{"compound": "HgSe2Te2Zn3", "space_group": "#156", "system": "Bi_Se defect (next to 4 Zn), on 1 of 8 sublattice sites", "method": "r²SCAN+rVV10", "remark": "doubtful: the moment doesn't fit the electron count, so bands are partly filled on this k-mesh", "total magnetization of the cell [Bohr magnetons]": 0.556, "highest spin magnetic moment among all atomic sites [Bohr magnetons]": 0.082}